Computed values

Formula & System & Method & Remark & Fermi energy relative to the Si VBM at which charge states +1 and -1 are equally stable [eV] \\
\hline
copper interstitial (Cu_i) in the vicinity of the Si(001)–SiO$_{2}$ interface (structural model 2) & 2.7 Å into the Si from interface 1, bonded to 1 O + 6 Si at charge +1, bonded to 1 O + 1 Si at charge -1 & TASK & one site in one model; includes a wider rearrangement of the stack; its depth differs with its charge & 0.77 \\